With r²SCAN+U, we obtain for Cs2MnF6 (space group Fm-3m) a B/G ratio of 2.62, a longitudinal wave speed cL of 2.65 km s⁻¹, a transverse wave speed cT of 1.34 km s⁻¹, a Debye sound velocity vD of 1.50 km s⁻¹, a Debye temperature TD of 165 K and a minimum lattice thermal conductivity of 0.40 W/m-K.

With r²SCAN, we obtain for YZn3Ga (space group I4mm) (remark: metallic, and in good metals electrons carry most of the heat) a B/G ratio of 1.78, a longitudinal wave speed cL of 4.79 km s⁻¹, a transverse wave speed cT of 2.72 km s⁻¹, a Debye sound velocity vD of 3.02 km s⁻¹, a Debye temperature TD of 345 K and a minimum lattice thermal conductivity of 0.84 W/m-K.